Calculations on Li4SrSe2I2 in P4/mmm with PBE+D3 (remark: without LO-TO splitting) yield a highest phonon wavenumber at q = 0 (without LO–TO splitting) of 420 cm^-1.